First-principles data

ordered Hf0.5Zr0.5O2 (Pc), defect pair of C at the O position and Ti at the Hf position, polar orthorhombic phase, alternating Hf/Zr (001) layers, charge state -2, O site coordinated by 2 Hf (2.12–2.24 Å) and 2 Zr (2.15–2.26 Å) by r2SCAN meta-GGA (remark: such values missed their lab check) → initial-state ΔE_B(O 1s), defective minus perfect crystal, for a single atom 2.3 Å from the defect centre (lower signed value of 2 site types there) -0.51 eV, initial-state O 1s core-level binding energy shift relative to the pristine crystal, averaged over 2 atoms at 2.3 Å from the defect center (higher value of 2 inequivalent site types at that distance) -0.30 eV, initial-state O 1s core-level binding energy shift relative to the pristine crystal for an atom 2.5 Å from the defect center -0.33 eV, initial-state O 1s core-level binding energy shift relative to the pristine crystal for an atom 2.7 Å from the defect center -0.42 eV, initial-state O 1s core-level binding energy shift relative to the pristine crystal for an atom 3.0 Å from the defect center -0.37 eV, initial-state ΔE_B(O 1s), defective minus perfect crystal, for a single atom 3.3 Å from the defect centre (lower signed value of 2 site types there) -0.56 eV
wurtzite beryllium oxide (P63mc), defect pair of F at the O position and F at the O position, defect charge of 0 by r2SCAN meta-GGA (remark: such values missed their lab check) → initial-state ΔE_B(O 1s), defective minus perfect crystal, for a single atom 2.4 Å from the defect centre (lower signed value of 2 site types there) -0.41 eV, O 1s BE shift vs. defect-free bulk in the initial-state approximation (single atom 2.4 Å from the defect centre, higher-valued of 2 environments at this distance) -0.10 eV, initial-state O 1s core-level binding energy shift relative to the pristine crystal for an atom 3.0 Å from the defect center 0.08 eV, initial-state O 1s core-level binding energy shift relative to the pristine crystal for an atom 3.4 Å from the defect center 0.11 eV, initial-state ΔE_B(O 1s), defective minus perfect crystal, for a single atom 3.6 Å from the defect centre (lower signed value of 2 site types there) 0.02 eV, O 1s BE shift vs. defect-free bulk in the initial-state approximation (single atom 3.6 Å from the defect centre, higher-valued of 2 environments at this distance) 0.12 eV